First-principles data

When NbWMoSi6 (Fmm2) is calculated with MACE-MPA-0 (machine-learned potential), the bulk modulus B is 257 GPa.